monoclinic Cs4PbO4 (P2_1/c, no. 14) was studied in r2SCAN+rVV10, where its 5p orbital population per Cs atom (occupied states) equals 5.9, its occupied Cs 5p band center relative to the valence band maximum equals -7.47 eV, its 6s orbital population per Pb atom (occupied states) equals 1.2, its occupied Pb 6s band center relative to the valence band maximum equals -7.07 eV, its 6p orbital population per Pb atom (occupied states) equals 1.1 and its occupied Pb 6p band center relative to the valence band maximum equals -1.90 eV.
Y2Rh4Ge3Sb (P-4m2) was studied in DFT-r2SCAN, where its 4d orbital population per Y atom (occupied states) equals 1.9, its occupied Y 4d band center relative to the Fermi level equals -2.60 eV, its 4d orbital population per Rh atom (occupied states) equals 8.4, its occupied Rh 4d band center relative to the Fermi level equals -2.94 eV, its 4s orbital population per Ge atom (occupied states) equals 1.4 and its occupied Ge 4s band center relative to the Fermi level equals -9.37 eV.
Pd8Pt2Al (C2/m) was studied in DFT-r2SCAN, where its 4d orbital population per Pd atom (occupied states) equals 9.3, its occupied Pd 4d band center relative to the Fermi level equals -2.72 eV, its 5d orbital population per Pt atom (occupied states) equals 9.0, its occupied Pt 5d band center relative to the Fermi level equals -2.96 eV, its 3p orbital population per Al atom (occupied states) equals 1.9 and its occupied Al 3p band center relative to the Fermi level equals -3.92 eV.
tetragonal FeRh4Zn2In (P4/mmm, no. 123) was studied in DFT-r2SCAN, where its 5s orbital population per In atom (occupied states) equals 1.2, its occupied In 5s band center relative to the Fermi level equals -6.55 eV, its 5p orbital population per In atom (occupied states) equals 2.4 and its occupied In 5p band center relative to the Fermi level equals -3.76 eV.
Within DFT-r2SCAN, Li3PaU2S6 (C2/m) is found to have a 3p orbital population per S atom (occupied states) of 4.6 and an occupied S 3p band center relative to the Fermi level of -4.18 eV.
Within r2SCAN+U, orthorhombic Sr2U2O7 (Imma, no. 74) is found to have a 6d orbital population per U atom (occupied states) of 1.6, an occupied U 6d band center relative to the valence band maximum of -4.12 eV, a 5f orbital population per U atom (occupied states) of 2.6, an occupied U 5f band center relative to the valence band maximum of -1.64 eV, a 2p orbital population per O atom (occupied states) of 4.8 and an occupied O 2p band center relative to the valence band maximum of -3.02 eV.
trigonal LiAgHfCl6 (P-31c, no. 163) was studied in DFT-r2SCAN, where its 4d orbital population per Ag atom (occupied states) equals 9.9, its occupied Ag 4d band center relative to the valence band maximum equals -1.41 eV, its 5d orbital population per Hf atom (occupied states) equals 2.4, its 3p orbital population per Cl atom (occupied states) equals 5.5 and its occupied Cl 3p band center relative to the valence band maximum equals -2.47 eV.
Within DFT-r2SCAN, Tb2Ni3B6 (Cmmm) is found to have a 5d orbital population per Tb atom (occupied states) of 2.1, an occupied Tb 5d band center relative to the Fermi level of -3.74 eV, a 3d orbital population per Ni atom (occupied states) of 8.7, an occupied Ni 3d band center relative to the Fermi level of -2.59 eV, a 2p orbital population per B atom (occupied states) of 2.6 and an occupied B 2p band center relative to the Fermi level of -4.18 eV.
Within DFT-r2SCAN, Ti3Nb3Ge2 (R32) is found to have a 3d orbital population per Ti atom (occupied states) of 2.9, an occupied Ti 3d band center relative to the Fermi level of -1.54 eV, a 4d orbital population per Nb atom (occupied states) of 4.4, an occupied Nb 4d band center relative to the Fermi level of -1.84 eV, a 4s orbital population per Ge atom (occupied states) of 1.3 and an occupied Ge 4s band center relative to the Fermi level of -9.34 eV.
Within DFT-r2SCAN, orthorhombic CsPtSn2 (Cmcm, no. 63) is found to have a 5p orbital population per Cs atom (occupied states) of 5.9, an occupied Cs 5p band center relative to the Fermi level of -9.68 eV, a 5d orbital population per Pt atom (occupied states) of 9.1, an occupied Pt 5d band center relative to the Fermi level of -3.21 eV, a 5s orbital population per Sn atom (occupied states) of 1.6 and an occupied Sn 5s band center relative to the Fermi level of -6.90 eV.
BaAgMgF7 (P21/c) was studied in DFT-r2SCAN, where its 4d orbital population per Ag atom (occupied states) equals 8.9, its occupied Ag 4d band center relative to the valence band maximum equals -3.49 eV, its 5p orbital population per Ba atom (occupied states) equals 6.0, its occupied Ba 5p band center relative to the valence band maximum equals -9.03 eV, its 2p orbital population per F atom (occupied states) equals 5.7 and its occupied F 2p band center relative to the valence band maximum equals -2.19 eV.
triclinic CeB2O4Br (P-1, no. 2) was studied in r2SCAN+U, where its 2p orbital population per O atom (occupied states) equals 4.8, its occupied O 2p band center relative to the valence band maximum equals -5.28 eV, its 4p orbital population per Br atom (occupied states) equals 5.4 and its occupied Br 4p band center relative to the valence band maximum equals -2.33 eV.
tetragonal CeCo9Ge4 (I4/mcm, no. 140) was studied in DFT-r2SCAN, where its 5d orbital population per Ce atom (occupied states) equals 2.4, its occupied Ce 5d band center relative to the Fermi level equals -2.89 eV, its 4f orbital population per Ce atom (occupied states) equals 1.2, its occupied Ce 4f band center relative to the Fermi level equals -0.40 eV, its 3d orbital population per Co atom (occupied states) equals 7.8 and its occupied Co 3d band center relative to the Fermi level equals -2.44 eV.
rhombohedral LaAmO4 (R-3m, no. 166) was studied in DFT-r2SCAN, where its 5f orbital population per Am atom (occupied states) equals 5.8, its occupied Am 5f band center relative to the Fermi level equals -1.74 eV, its 2p orbital population per O atom (occupied states) equals 4.6 and its occupied O 2p band center relative to the Fermi level equals -2.72 eV.
C12H10CuIN4 (P-1) was studied in r2SCAN+rVV10, where its 3d orbital population per Cu atom (occupied states) equals 9.7, its occupied Cu 3d band center relative to the valence band maximum equals -0.79 eV, its 2p orbital population per C atom (occupied states) equals 2.6, its occupied C 2p band center relative to the valence band maximum equals -6.17 eV, its 2p orbital population per N atom (occupied states) equals 3.2 and its occupied N 2p band center relative to the valence band maximum equals -6.48 eV.
Within DFT-r2SCAN, tetragonal Y2NiIn8 (P4/mmm, no. 123) is found to have a 4d orbital population per Y atom (occupied states) of 2.4, an occupied Y 4d band center relative to the Fermi level of -2.38 eV, a 3d orbital population per Ni atom (occupied states) of 8.9, an occupied Ni 3d band center relative to the Fermi level of -2.03 eV, a 5s orbital population per In atom (occupied states) of 1.1 and an occupied In 5s band center relative to the Fermi level of -5.79 eV.